First-principles data

formula & symmetry & case & method & remark & result \\
\hline
lithium fluoride & - & (001) film, about 10 Å thick, with Ag for the outermost Li & DFT (PBEsol) & - & mean distance to the nearest neighbour 2.081 Å; height between the outermost atoms 10.46 Å; distance from a replaced site to the nearest atom of the rest of the film 2.287 Å \\
InGa$_2$P$_3$ & Imm2 & - & DFT (PBEsol) & - & volume 22 Å³/atom \\
Pt$_3$Se$_4$S$_2$ & R3 & - & r2SCAN+D3(BJ)-ATM & doubtful: it relaxed to a cell whose proportions differ from the given one's by over 8% & computed smallest direct gap 0.747 eV \\
Ba$_5$CaN$_2$Sb$_2$ & I4/mmm & - & MACE-MPA-0+D3(BJ) (machine-learned potential) & - & elastic Debye temperature 225.4 K \\
Sc$_2$InN$_3$ & P-3m1 & oxygen replacing nitrogen (next to 3 In and 3 Sc), 1 in 12 & optB88-vdW & doubtful: it includes the strain energy of another functional's geometry & substitution energy -2.6 eV \\
In$_4$Te$_2$SeS & - & sheet & PBE+D3(BJ) & doubtful & ionization potential 5.2 eV \\
Rb2S & Pnma & (010) surface, 7.6 Å film & PBE+D3 & - & computed band gap 1.6 eV \\
TiNiS$_2$ & Imm2 & - & DFT-LDA & doubtful & density of states within about 0.2 eV of the Fermi level 0.341 states/eV per atom \\